Computed values

- LiF(100) slab, ligand transfer F* + Al(CH3)2(OCH3) → OCH3* + AlF(CH3)2, which hands OCH3 to a top Li atom (originally bonded to 5 F), 1.18 nm² slab cell: RPBE//r2SCAN+rVV10 (remark: r2SCAN+rVV10 missed its lab check on barriers; a lower path may exist) activation energy from the adsorbed state 1.45 eV, ETS relative to the separated reactants 1.03 eV, transition-state energy relative to the adsorbed products 0.81 eV, highest overall barrier between any state and a later state, with the desorption step counted 1.45 eV
- α-cristobalite SiO₂(101) terminated by 4.9 non-geminal single silanol groups per nm², reaction O-Ni(acac)* + H2 → O-NiH* + Hacac (co-reactant's ligand exchange; following O-H* + Ni(acac)2 → O-Ni(acac)* + Hacac; the grafted Ni is bonded to one O and one OH of the surface), in-plane supercell area 1.63 nm²: ωB97M-V//r2SCAN+rVV10 (remark: r2SCAN+rVV10 missed its lab check on barriers) activation energy from the adsorbed state 1.56 eV, TS energy vs. separated reactants 1.46 eV, energy barrier of the reverse surface reaction, from adsorbed products 0.35 eV, energetic span δE, max(Ej − Ei) with state j after state i, desorption included 2.15 eV
- 2×1-reconstructed Ge(100) with each dimer atom terminated by one H, reaction Ge-H* + TiCl4 → Ge-Cl* + TiHCl3 (ligand's swap with surface hydrogen), in-plane supercell area 1.28 nm²: HSE06-D3(BJ)//r2SCAN+rVV10 with a ωB97M-V cluster correction (remark: not checked against measurements) activation energy from the adsorbed state 1.15 eV, TS energy vs. separated reactants 0.55 eV, energy barrier of the reverse surface reaction, from adsorbed products 0.27 eV, energetic span δE, max(Ej − Ei) with state j after state i, desorption included 1.49 eV
- clean InAs(001)-β2(2×4), reaction Ga(C2H5)3(g) → Ga(C2H5)2* + C2H5* (dissociative adsorption; Ga(C2H5)2 goes to the As atom and C2H5 to the In atom) at a threefold atom at the trench's edge and the dimer atom that it bears (bare In and bare As), in-plane supercell area 2.96 nm²: HSE06-D3(BJ)//r2SCAN+rVV10 (remark: r2SCAN+rVV10 missed its lab check on barriers) activation energy from the adsorbed state 0.00 eV, TS energy vs. separated reactants -1.20 eV, backward reaction barrier 0.46 eV, Ea,overall (largest energy increase from any state to a later one) 0.00 eV
- otherwise clean AlN(10-10), reaction NH3(g) + C2H5* → NH2* + C2H6(g) (exchange with a surface group; the molecule's H atom bonds to the surface group's C atom, and the rest of the molecule stays on the surface) at a surface Al atom, a neighbouring N bears H, 1.23 nm² cell: HSE06-D3(BJ)//r2SCAN+rVV10 (remark: not checked against measurements) activation energy from the adsorbed state 1.65 eV, energy of the transition state with respect to the infinitely separated reactants -0.39 eV, reverse energy barrier from the product state before desorption 1.11 eV
- hydroxylated hexagonal La₂O₃(0001) surface with 10.0 OH/nm², reaction O-H* + O-Ta(NMe2)4* → (O)2Ta(NMe2)3* + HNMe2 (later ligand exchange; following O-H* + Ta(NMe2)5 → O-Ta(NMe2)4* + HNMe2; the grafted Ta is bonded to one O of the surface), in-plane supercell area 1.20 nm²: ωB97M-V//r2SCAN+rVV10 (remark: r2SCAN+rVV10 missed its lab check on barriers) E_act, greatest rise from an energy minimum to a first-order saddle point 0.42 eV, reverse barrier from an intermediate 0.18 eV
- H-terminated Si(110) except at the reaction site, reaction GeCl4(g) → GeCl3* + Cl* (dissociative adsorption) at two top atoms that face each other across a trough (bare Si and bare Si), in-plane supercell area 1.25 nm²: HSE06-D3(BJ)//r2SCAN+rVV10 (remark: r2SCAN+rVV10 missed its lab check on barriers) activation energy from the adsorbed state 0.09 eV, TS energy vs. separated reactants -0.43 eV, backward reaction barrier 2.74 eV, Ea,overall (largest energy increase from any state to a later one) 0.09 eV
- surface-fluorinated α-Al₂O₃(0001), 10.2 F nm⁻², ligand transfer F* + SiBr4 → Br* + SiFBr3, which hands Br to a top Al atom (originally bonded to 2 O and 2 F), 1.37 nm² slab cell: RPBE//r2SCAN+rVV10 (remark: r2SCAN+rVV10 missed its lab check on barriers; the starting site has a lower form) activation energy from the adsorbed state 0.75 eV, ETS relative to the separated reactants 1.35 eV, transition-state energy relative to the adsorbed products 1.16 eV, highest overall barrier between any state and a later state, with the desorption step counted 1.35 eV
- β-Si₃N₄(0001) (NH₂: 6.0/nm², NH: 6.0/nm²), reaction N-H* + Si2H6 → N-SiH2(SiH3)* + H2 (first ligand exchange), A_cell = 1.50 nm²: rev-vdW-DF2//r2SCAN+rVV10 (remark: r2SCAN+rVV10 missed its lab check on barriers) activation energy from the adsorbed state 1.37 eV, energy of the transition state with respect to the infinitely separated reactants 1.08 eV, reverse energy barrier from the product state before desorption 1.79 eV, overall barrier height including desorption, max(Ej − Ei) over all states i and later states j 1.37 eV
- Si₀.₅Ge₀.₅(100)-(2×1) with one F per dimer atom, etch step (*GeF)(*Si)2SiF + F(g) → (*Si)2SiF2 + *GeF• (F• breaking the Si-Ge dimer bond, from the Si side), Si site with starting neighbours F 1.59 Å, Si 2.35 Å, Si 2.36 Å, Ge 2.47 Å, cell area 1.22 nm²: r2SCAN+rVV10 (remark: this method missed its lab check on barriers; no saddle was found; one random arrangement of the alloy; semilocal DFT tends to lower or remove radicals' barriers) activation barrier relative to the initial state 0.00 eV
- otherwise H-covered diamond(111), reaction PH3(g) → PH2* + H* (dissociative adsorption) at two neighbouring top atoms (bare C and bare C), 0.88 nm² cell: HSE06-D3(BJ)//r2SCAN+rVV10 (remark: r2SCAN+rVV10 missed its lab check on barriers; a spin crossing wasn't calculated; its electronic state is in doubt) activation energy from the adsorbed state 0.05 eV, backward reaction barrier 3.34 eV, Ea,overall (largest energy increase from any state to a later one) 0.05 eV
- hydroxylated In₂O₃ (bixbyite) (111), 3.4 bridging OH/nm^2, reaction O-H* + SiH3(NiPr2) → O-SiH3* + HNiPr2 (first ligand exchange), in-plane supercell area 1.78 nm²: rev-vdW-DF2//r2SCAN+rVV10 (remark: r2SCAN+rVV10 missed its lab check on barriers; a barrierless path may exist; a lower path may exist; the saddle may be that of another motion) activation energy from the adsorbed state 0.45 eV, TS energy vs. separated reactants -0.30 eV, energy barrier of the reverse surface reaction, from adsorbed products 0.79 eV
- pristine InP(110), etch step *PH + HCl(g) → Cl (on 1 In) + *PH-H (HCl splitting its H-Cl bond; once the site has reacted with 1 HCl), A_cell = 1.47 nm²: r2SCAN+rVV10 (remark: not checked against measurements; a barrierless path may exist) activation energy from the adsorbed state 0.84 eV, ETS (relative to separated reactants) -0.05 eV, ΔE‡_rev 0.51 eV
- bare GaAs(110), reaction H2O → OH* + H* (dissociative adsorption), 1.35 nm² cell: rev-vdW-DF2//r2SCAN+rVV10 (remark: r2SCAN+rVV10 missed its lab check on barriers) activation energy from the adsorbed state 1.44 eV, TS energy vs. separated reactants 0.64 eV, backward reaction barrier 0.56 eV
- otherwise clean (110)-oriented GaSb surface, reaction CH3* + H* → CH4(g) (recombinative desorption) at two bonded surface atoms (Ga-CH3 and Sb-H), in-plane supercell area 1.58 nm²: RPBE//r2SCAN+rVV10 (remark: r2SCAN+rVV10 missed its lab check on barriers) energy barrier 1.29 eV, energy barrier of the reverse surface reaction, from adsorbed products 2.01 eV
- hydroxylated monoclinic ZrO2(-111), with 2.3 terminal OH, 2.3 bridging OH and 2.3 H2O per nm², reaction O-H* + Sn(NMe2)4 → O-Sn(NMe2)3* + HNMe2 (first ligand exchange), 1.33 nm² cell: rev-vdW-DF2//r2SCAN+rVV10 (remark: r2SCAN+rVV10 missed its lab check on barriers; a barrierless path may exist; a lower path may exist) activation energy from the adsorbed state 0.06 eV, TS energy vs. separated reactants -1.02 eV, energy barrier of the reverse surface reaction, from adsorbed products 0.12 eV
- clean MgO(100) surface, ligand transfer O* + CF4 → O-CF3* + F*, which hands F to a top Mg atom (originally bonded to 5 O), 1.41 nm² slab cell: r2SCAN+rVV10 (remark: not checked against measurements) activation energy from the adsorbed state 2.26 eV, ETS relative to the separated reactants 1.98 eV, backward reaction barrier 2.63 eV, Ea,overall (largest rise from any state to a later one) 2.26 eV
- Pt(111) surface, no adsorbates or surface termination groups, reaction H2O → OH* + H* (dissociative adsorption), in-plane supercell area 1.07 nm²: RPBE//r2SCAN+rVV10 (remark: r2SCAN+rVV10 missed its lab check on barriers; its electronic state is in doubt) activation energy from the adsorbed state 0.98 eV, TS energy vs. separated reactants 1.03 eV, backward reaction barrier 0.20 eV, Ea,overall (largest energy increase from any state to a later one) 1.03 eV
- amorphous TiSi2O6, reaction Si-O + NH3 → Si-NH2 + H-O of one molecule with one Si-O bond, at one 1.66 Å bond picked for a low transition state, with the attacked Si bonded to 4 O, and the leaving O to 1 Si and 1 Ti at an angle of 142° to the bond: PBE0-D3(BJ) on r2SCAN+rVV10 geometries (remark: barely checked against measurements; a learned potential made the glass; other bonds change too; probably about 0.2 eV too low, to judge by coupled cluster on molecules; the search is unsure in glasses with a metal; the highest of 2 saddles; next to no barrier is left with zero-point energy) energy barrier relative to the most stable pre-reaction complex at the bond 0.02 eV
- GaN(0001̄) with adsorbed H, reaction CH3(g) + H* → CH4(g) (abstraction by a radical) at a surface N atom, 75% H coverage of the top-layer atoms, lateral cell area 1.05 nm²: r2SCAN+rVV10 (remark: this method missed its lab check on barriers) activation energy from the adsorbed state 0.48 eV, TS energy vs. separated reactants 0.26 eV, energy barrier of the reverse surface reaction, from adsorbed products 0.41 eV
- P2O5-SiO2 glass with an atomic ratio Si:P of 8:1 (model composition Si₃₂P₄O₇₄), reaction Si-O + H2S → Si-SH + H-O of one molecule with one Si-O bond, for the bond that gave the lowest TS in the search: rev-vdW-DF2 on r2SCAN+rVV10 geometries (remark: barely checked against measurements; the glass is a bond-switching model; probably about 0.2 eV too low, to judge by coupled cluster on molecules) energy barrier relative to the most stable pre-reaction complex at the bond 1.26 eV
- six-coordinated surface site of ScF₃(100), ligand transfer F* + AlCl(CH3)2 → CH3* + AlFCl(CH3), which hands CH3 to a top Sc atom (originally bonded to 6 F), 1.62 nm² slab cell: ωB97M-V//r2SCAN+rVV10 (remark: r2SCAN+rVV10 missed its lab check on barriers; a higher saddle may lie on the way) activation barrier relative to the initial state 0.65 eV, ETS relative to the separated reactants -1.67 eV, reverse barrier (from the adsorbed state) 0.69 eV
- fluorinated bixbyite-phase Y₂O₃(111), surface F density 9.3 nm⁻², etch step *YF3 + *O + HF(g) + HF(g) → *YF3-F + *O-H + HF(g) (HF splitting its H-F bond over YF3 and O, with a second HF as the proton's relay), A_cell = 1.94 nm²: RPBE//r2SCAN+rVV10 (remark: not checked against measurements; the surface has many forms, and lower ones may exist) activation energy from the adsorbed state 1.23 eV, ETS (relative to separated reactants) 0.41 eV, backward activation energy Ea,b (adsorbed products as reference) 0.34 eV
- otherwise H-saturated 3C-SiC(001)-2×1 slab, reaction NH3(g) → NH2* + H* (dissociative adsorption) at the two atoms of one dimer (bare Si and bare Si), in-plane supercell area 1.52 nm²: rev-vdW-DF2//r2SCAN+rVV10 (remark: r2SCAN+rVV10 missed its lab check on barriers) activation energy from the adsorbed state 0.79 eV, TS energy vs. separated reactants -0.80 eV, backward reaction barrier 2.35 eV
- bare TiC(100), etch step CCl4(g) → CCl3 (on 2 Ti) + Cl (on 1 Ti), where the CCl3 is held only through its Cl, with no bond from its C to the surface (CCl4 breaking its C-Cl bond), 1.21 nm² cell: r2SCAN+rVV10 (remark: not checked against measurements) activation energy from the adsorbed state 0.39 eV, ETS relative to the separated reactants -0.33 eV, backward reaction barrier 0.27 eV, Ea,overall (largest rise from any state to a later one) 0.39 eV
- glassy Y₂Si₂O₇, reaction Si-O + NH3 → Si-NH2 + H-O of one molecule with one Si-O bond, one representative site: d(Si–O) = 1.64 Å, attacked Si neighbors 4 O, leaving O neighbors 2 Si + 1 Y, ∠Si–O–X = 101°, 121° from this bond: PBE0-D3(BJ) on r2SCAN+rVV10 geometries (remark: barely checked against measurements; a learned potential made the glass; other bonds change too; probably about 0.2 eV too low, to judge by coupled cluster on molecules; the search is unsure in glasses with a metal; the highest of 2 saddles) energy barrier relative to the most stable pre-reaction complex at the bond 0.18 eV
- InN(0001̄) with adsorbed H, reaction InCH3(g) + H* → InH(CH3)* (insertion in a surface bond) at a surface N atom, 75% H coverage of the top-layer atoms, lateral cell area 1.30 nm²: r2SCAN+rVV10 (remark: not checked against measurements) activation energy from the adsorbed state 1.63 eV, TS energy vs. separated reactants 0.15 eV, backward reaction barrier 1.06 eV